Computed values

With HISS, we obtain for Pt on Zr's site in monoclinic ZrO2 (P21/c) (net spin 0 μB at charge -2 and 1 μB at charge -3) (remark: one charge is never the lowest (negative U); the host also self-traps holes; such values missed their lab check) a luminescence band width at 0 K for capture of a hole by the defect with charge -3 of 0.68 eV.